| crystal | system | functional | remark | result |
|---|---|---|---|---|
| fluorinated m-HfO2(001) with 7.6 bridging F/nm² | N atom (in H6NSi2; bonded to 2 Si, and to Hf of the surface) of reacted trisilylamine (split into H6NSi2 (on Hf) and SiH3 (on O)), coverage = 0.95/nm2 | r2SCAN ΔSCF on r2SCAN+rVV10 geometries | its lab check passed, but had no case like this; one of several forms of this termination; the surface is metastable, as it has a lower form; other products may be lower | N 1s BE (vs. E_vac of the adsorbate-free surface, one-point calibration to experiment) 402.30 eV |
| the reaction Pt(CH2CHCH2)2* → Pt(CH2CHCH2)(CH2CHCH)* + H* on Si-terminated PtSi(011) (axes b < a < c) precovered with 3.8 N(CH3)2 per nm² | 1.58 nm² cell | r2SCAN+rVV10//rev-vdW-DF2 | the same calculation in rev-vdW-DF2 missed its lab check on clean surfaces' barriers; it binds differently on the clean surface | difference in gas-referenced transition-state energy between the covered and clean surfaces (covered − clean) 2.60 eV |